First-principles data

Mg2MnCl6, neutral Mn-on-Mg antisite in a sheet, 27-atom cell
functional: r²SCAN
net spin magnetisation per cell: 20 μB
highest spin moment of any atom: 4.571 μB

LiLa2FeO6 (R-3), substitutional Pb impurity at the Fe site, substitution level 1/4
functional: r²SCAN
remark: not the ground state
net spin magnetisation per cell: 10 μB
highest spin moment of any atom: 2.454 μB

NiCr2Te4 (I41/amd), substitutional Mg impurity at the Cr site, substitution level 1/8
functional: HSE
remark: doubtful
net spin magnetisation per cell: 15.92 μB
highest spin moment of any atom: 3.240 μB

K2PtBr4 (P4/mmm), substitutional Se impurity at the Br site, substitution level 1/16
functional: r²SCAN
net spin magnetisation per cell: 1 μB

MgZnO2 (I-42d), neutral vacant Mg site, 32-atom simulation cell, +0.75% equibiaxial strain parallel to (001)
functional: LDA
net spin magnetisation per cell: 2 μB
highest spin moment of any atom: 0.351 μB

AgGeAsO5 (C2/c), neutral vacant As site, 32-atom host supercell
functional: LDA
net spin magnetisation per cell: 0.996 μB
highest spin moment of any atom: 0.251 μB

FeCo5 (P-62m), substitutional Ru impurity at the Fe site, substitution level 1/6
functional: r²SCAN
remark: doubtful
net spin magnetisation per cell: 66.4 μB

Sr2MnTe2F2 (P-4m2), neutral Sr vacancy, 28-atom cell
functional: mBEEF
remark: doubtful
net spin magnetisation per cell: 0.444 μB
highest spin moment of any atom: 4.328 μB

ZrTi2SiO8 (Cmmm), neutral vacant Si site, 48-atom host supercell
functional: EV93
net spin magnetisation per cell: 0.013 μB
highest spin moment of any atom: 0.002 μB

ZrSi2O6 (C2/c), substitutional As impurity at the O site (site 3 of 3), substitution level 1/24
functional: AM05
net spin magnetisation per cell: 1 μB
highest spin moment of any atom: 0.657 μB

SrWO4 (C2/c), substitutional Ti impurity at the W site, substitution level 1/4
functional: SOGGA11
net spin magnetisation per cell: 2 μB
highest spin moment of any atom: 0.600 μB

kyanite (Al2SiO5), substitutional Li impurity at the Si site (site 2 of 2), substitution level 1/8
functional: r2SCAN+D4
remark: doubtful: the cell isn't fully relaxed
net spin magnetisation per cell: 3 μB
highest spin moment of any atom: 0.717 μB

YAg2Si2 (I4/mmm), substitutional Ti impurity at the Y site, substitution level 1/5
functional: MS1
remark: doubtful
net spin magnetisation per cell: 1.18 μB

Ca2Ta2O7 (Fd-3m), Sb substituting for Ca, 1 in 8
functional: optB88-vdW
net spin magnetisation per cell: 0.984 μB
highest spin moment of any atom: 0.134 μB

ZrPd2O6 (P-31m), substitutional Ir impurity at the Pd site, substitution level 1/6
functional: r2SCAN+D3(BJ)-ATM
net spin magnetisation per cell: 1 μB
highest spin moment of any atom: 0.521 μB

Li4ZnN2 (R-3m), neutral Li on the Zn site, 28-atom host supercell
functional: GGA-PBEsol
remark: doubtful
net spin magnetisation per cell: 0.436 μB
highest spin moment of any atom: 0.069 μB

Sc3In2Al3N8 (P3m1), neutral In vacancy (site 2 of 2), 48-atom cell
functional: AM05
net spin magnetisation per cell: 2.975 μB
highest spin moment of any atom: 0.594 μB

ZrTi2VN4 (F222), neutral vacant vanadium site, 32-atom host supercell
functional: HSE03
remark: doubtful: the run may have ended in a false, metastable or unconverged electronic or spin state
net spin magnetisation per cell: 2.639 μB

rhombohedral graphite (C), substitutional Cl atom, doped with 3.12% chlorine
functional: r2SCAN+rVV10
remark: doubtful
net spin magnetisation per cell: 0.481 μB
highest spin moment of any atom: 0.041 μB

thortveitite-type Sc2Ge2O7, substitutional Bi impurity at the Ge site, substitution level 1/6
functional: GGA-PBEsol
net spin magnetisation per cell: 1 μB
highest spin moment of any atom: 0.215 μB

BaAlBO3F2 (P63/m), neutral F vacancy, 48-atom cell
functional: SOGGA11
net spin magnetisation per cell: 1 μB
highest spin moment of any atom: 0.068 μB

Na5BrI4 (I4/mmm), substitutional Te impurity at the I site (site 2 of 2), substitution level 1/12
functional: BLYP
net spin magnetisation per cell: 1.001 μB
highest spin moment of any atom: 0.405 μB

PtNi6Ge (P-6m2), neutral Pt-on-Ni antisite (site 1 of 2), 24-atom cell
functional: r²SCAN
remark: doubtful
net spin magnetisation per cell: 8.314 μB

Mg2Sc3GaO8 (Cm), neutral Sc vacancy (site 3 of 3), 28-atom cell
functional: GGA-PBEsol
net spin magnetisation per cell: 3 μB
highest spin moment of any atom: 0.583 μB